## a-ZrO2 on a-Al2O3, O atom (bonded to 3 Al at 1.73 to 1.88 Å; 1.8 Å from the defect's centre; 4.8 Å into the amorphous Al2O3 from the interface) at an O vacancy (charge +2; 4.2 Å into the amorphous Al2O3 from the interface) in a stack
DFT-HSE06 results
remark: one small model of the interface; includes a wider rearrangement of the stack
intrinsic-atomic-orbital (IAO) charge of O (ground state): -0.90 e

## Al2O3 on cation-terminated In0.5Ga0.5As(001), O atom (bonded to 1 Ga at 1.83 Å, 1 Al at 1.86 Å and 1 In at 2.24 Å; 1.8 Å from the defect's centre; 0.4 Å into the amorphous Al2O3 from the interface) at a Ga dangling bond (backed by two As and one O) (charge +1; 0.8 Å into the In0.5Ga0.5As from the interface) in a stack
DFT-HSE06 results
remark: one small model of the interface; the alloy is an ordered stand-in
intrinsic-atomic-orbital (IAO) charge of O (ground state): -0.79 e